We ran BEEF-vdW on UNiP2 (uranium nickel phosphide) (P4/nmm) (remark: doubtful) and found that its formation energy from the elements is -0.83 eV/atom. We ran LDA on the Ti-Ir-Pd compound Ti6IrPd (Pm-3) (remark: doubtful: it includes the strain energy of another functional's geometry) and found that its formation energy from the elements is -0.48 eV/atom. We ran MACE-MPA-0 (machine-learned potential) on UBi2O6 (uranium bismuth oxide) (P-3m1) and found that its formation energy from the elements is -2.23 eV/atom. We ran MACE-MPA-0 (machine-learned potential) on Ni5Co2Sn (I4/mmm) and found that its formation energy from the elements is -0.05 eV/atom.